r2SCAN, from the Fermi surface gives ScHfSi2 in Amm2 a mean plasma frequency of 3.52 eV.